Compound	Symmetry	Theory	Result
Rb2TlCu2Cl6	P-1, No. 2	r2SCAN+U+rVV10	mean Bader atomic volume of rubidium 29.0 Å³; mean Bader atomic volume of thallium 25.5 Å³; mean Bader atomic volume of copper 14.4 Å³; mean Bader atomic volume of chlorine 31.9 Å³
BaCa3Ni	Pmn21, No. 31	r2SCAN+rVV10	mean Bader atomic volume of barium 41.1 Å³; mean Bader atomic volume of calcium 30.8 Å³; mean Bader atomic volume of nickel 56.5 Å³
K3AuI	P21/m, No. 11	r2SCAN+rVV10	mean Bader atomic volume of potassium 30.6 Å³; mean Bader atomic volume of gold 44.4 Å³; mean Bader atomic volume of iodine 67.1 Å³
Ti12PdAl3	P4/mmm, No. 123	r2SCAN	mean Bader atomic volume of titanium 14.3 Å³; mean Bader atomic volume of palladium 26.0 Å³; mean Bader atomic volume of aluminum 22.2 Å³
Mg3IrCu2In3	P-62m	r2SCAN	mean Bader atomic volume of magnesium 6.0 Å³; mean Bader atomic volume of iridium 31.1 Å³; mean Bader atomic volume of copper 19.9 Å³; mean Bader atomic volume of indium 24.2 Å³
AgAu6Zn2	P-62m, No. 189	r2SCAN	mean Bader atomic volume of silver 15.1 Å³; mean Bader atomic volume of gold 18.6 Å³; mean Bader atomic volume of zinc 11.9 Å³
YIr6Ge3Si	P-6m2, No. 187	r2SCAN	mean Bader atomic volume of yttrium 14.3 Å³; mean Bader atomic volume of iridium 18.2 Å³; mean Bader atomic volume of germanium 12.7 Å³; mean Bader atomic volume of silicon 7.3 Å³
Ca3Au4Al4	Immm, No. 71	r2SCAN	mean Bader atomic volume of calcium 13.6 Å³; mean Bader atomic volume of gold 35.7 Å³; mean Bader atomic volume of aluminum 10.5 Å³
Mn3In2F8	C2/m, No. 12	r2SCAN+U+rVV10	mean Bader atomic volume of manganese 10.1 Å³; mean Bader atomic volume of indium 35.4 Å³; mean Bader atomic volume of fluorine 15.9 Å³
Ag5IF4	C2/m, No. 12	r2SCAN	mean Bader atomic volume of silver 17.5 Å³; mean Bader atomic volume of iodine 29.5 Å³; mean Bader atomic volume of fluorine 12.1 Å³
Zr3Rh2PdZnAl2	Amm2	r2SCAN	mean Bader atomic volume of zirconium 14.1 Å³; mean Bader atomic volume of rhodium 25.0 Å³; mean Bader atomic volume of palladium 25.7 Å³; mean Bader atomic volume of zinc 15.6 Å³; mean Bader atomic volume of aluminum 10.4 Å³
Pd5Pt2Cu5	C2/m, No. 12	r2SCAN	mean Bader atomic volume of palladium 15.1 Å³; mean Bader atomic volume of platinum 16.9 Å³; mean Bader atomic volume of copper 11.0 Å³
C18H16ClN2OP	P-1, No. 2	r2SCAN+rVV10	mean Bader atomic volume of carbon 11.1 Å³; mean Bader atomic volume of hydrogen 6.4 Å³; mean Bader atomic volume of phosphorus 5.0 Å³; mean Bader atomic volume of oxygen 19.0 Å³; mean Bader atomic volume of nitrogen 14.9 Å³; mean Bader atomic volume of chlorine 32.8 Å³
Sr24Ta8O43	P1, No. 1	r2SCAN	mean Bader atomic volume of strontium 17.4 Å³; mean Bader atomic volume of tantalum 11.5 Å³; mean Bader atomic volume of oxygen 15.9 Å³
Ca4Ga2Al	R-3m	r2SCAN	mean Bader atomic volume of calcium 16.9 Å³; mean Bader atomic volume of gallium 47.3 Å³; mean Bader atomic volume of aluminum 32.3 Å³
FrRbCu2Te2	Cm, No. 8	r2SCAN+rVV10	mean Bader atomic volume of francium 42.2 Å³; mean Bader atomic volume of rubidium 31.4 Å³; mean Bader atomic volume of copper 18.1 Å³; mean Bader atomic volume of tellurium 46.2 Å³